Relaxed structures from a DFT study of these cases:
- bulk tetragonal (P4mm) PbZr0.5Ti0.5O3; ordered alloy, stress-free
- bulk bcc Cr; stress-free
- a shorted capacitor of tetragonal (P4mm) PbZr0.5Ti0.5O3 (001) between Cr(001) electrodes; 17 cation planes thick, ending in (Zr,Ti)O2, ordered alloy, bcc Cr strained to fit the film, abrupt single-domain model

They can include metastable forms, forms that only their symmetry keeps from distorting, and reference structures, such as a clean host or a free molecule. Many lattices were held, and may come from another functional. Learned potentials proposed many of the starting structures, and made any amorphous part.

A periodic stack of film and electrode (28 Cr, 52 O, 16 Pb, 9 Ti and 9 Zr atoms), relaxed in r2SCAN+rVV10 with its third lattice vector free:
114
Lattice="5.6398 0 0 0 5.6398 0 -2.8199 2.8199 46.1844" pbc="T T T"
O 1.365 1.454 1.529
O 4.274 1.454 1.529
O 1.365 4.185 1.529
O 4.274 4.185 1.529
Zr 2.82 5.64 1.843
Ti 0 2.82 1.882
O 0 2.82 3.648
O 2.82 5.64 3.83
Pb 2.82 2.82 4.191
Pb 0 5.64 4.191
O 1.362 1.458 5.762
O 4.278 1.458 5.762
O 1.362 4.181 5.762
O 4.278 4.181 5.762
Ti 0 2.82 6.131
Zr 2.82 5.64 6.069
O 0 2.82 7.892
O 2.82 5.64 8.063
Pb 2.82 2.82 8.429
Pb 0 5.64 8.429
O 1.362 1.458 10.001
O 4.278 1.458 10.001
O 1.362 4.181 10.001
O 4.278 4.181 10.001
Zr 2.82 5.64 10.307
Ti 0 2.82 10.372
O 0 2.82 12.132
O 2.82 5.64 12.302
Pb 2.82 2.82 12.671
Pb 0 5.64 12.671
O 1.362 1.458 14.244
O 4.278 1.458 14.244
O 1.362 4.181 14.244
O 4.278 4.181 14.244
Zr 2.82 5.64 14.55
Ti 0 2.82 14.616
O 0 2.82 16.376
O 2.82 5.64 16.546
Pb 2.82 2.82 16.916
Pb 0 5.64 16.916
O 1.362 1.458 18.491
O 4.278 1.458 18.491
O 1.362 4.181 18.491
O 4.278 4.181 18.491
Zr 2.82 5.64 18.796
Ti 0 2.82 18.863
O 0 2.82 20.624
O 2.82 5.64 20.793
Pb 2.82 2.82 21.164
Pb 0 5.64 21.164
O -1.362 1.458 22.739
O 1.362 1.458 22.739
O -1.362 4.181 22.739
O 1.362 4.181 22.739
Zr 2.82 5.64 23.041
Ti 0 2.82 23.115
O 0 2.82 24.874
O 2.82 5.64 25.041
Pb 2.82 2.82 25.418
Pb 0 5.64 25.418
O -1.357 4.176 26.995
O 1.357 4.176 26.995
O -1.357 7.103 26.995
O 1.357 7.103 26.995
Zr 2.82 5.64 27.279
Ti 0 2.82 27.383
O 0 2.82 29.164
O 2.82 5.64 29.261
Pb 2.82 2.82 29.69
Pb 0 5.64 29.69
O -1.363 4.183 31.28
O 1.363 4.183 31.28
O -1.363 7.096 31.28
O 1.363 7.096 31.28
Ti 0 2.82 31.531
Zr 2.82 5.64 31.479
Cr -1.364 4.184 33.286
Cr 1.364 4.184 33.286
Cr -1.364 7.096 33.286
Cr 1.364 7.096 33.286
Cr 0 2.82 34.587
Cr 2.82 2.82 34.564
Cr 0 5.64 34.564
Cr 2.82 5.64 34.566
Cr -1.411 4.231 36.034
Cr 1.411 4.231 36.034
Cr -1.411 7.049 36.034
Cr 1.411 7.049 36.034
Cr 0 2.82 37.443
Cr 2.82 2.82 37.405
Cr 0 5.64 37.405
Cr 2.82 5.64 37.414
Cr -1.401 4.221 38.826
Cr 1.401 4.221 38.826
Cr -1.401 7.058 38.826
Cr 1.401 7.058 38.826
Cr 2.82 2.82 40.221
Cr 0 5.64 40.221
Cr 2.82 5.64 40.181
Cr 0 2.82 40.368
Cr -1.532 4.352 41.607
Cr 1.532 4.352 41.607
Cr -1.532 6.927 41.607
Cr 1.532 6.927 41.607
O -1.46 4.279 43.48
O 1.46 4.279 43.48
O -1.46 7 43.48
O 1.46 7 43.48
Zr 0 2.82 43.783
Ti 2.82 5.64 43.884
O 2.82 5.64 45.676
O 0 2.82 45.763
Pb 2.82 2.82 46.146
Pb 0 5.64 46.146
